First-principles data

r2SCAN+D4 predicts that ordered In0.75Ga0.25Se0.75S0.25 (space group Pmc2_1, no. 26) has a heat of formation of -0.7 eV atom⁻¹.
AM05 predicts that Co3Ni4Cu (space group P4mm) (remark: doubtful: it includes the strain energy of another functional's geometry) has a heat of formation of 0.0 eV atom⁻¹.